Computed values

In2GaAlN4 in P21, +3% shear strain between [100] and [010] | r²SCAN | strain energy Es 2.667 meV atom⁻¹ | tangential stress 2.184 GPa
In4N3As in #25, at p = 5 GPa | TPSS | DOS within ~0.2 eV of EF 0.105 states/eV per atom
CdZnGe4O10 in #38, biaxial ε∥ = -2.4%, (001) plane | r²SCAN | me* 0.24 m0
Li4Na2HgPb in #123 | PBE+D3(BJ)+SOC | DOS within ~0.2 eV of EF 0.407 states/eV per atom